Computed values

At the r2SCAN+SOC + Boltzmann transport level, B1 TaC (remark: the same calculation in r2SCAN missed its lab check; the phonons aren't converged) shows a phonon contribution to the electrical resistivity at 295 K of 22.2 micro-ohm cm and a phonon contribution to the electrical resistivity at 373 K of 28.6 micro-ohm cm.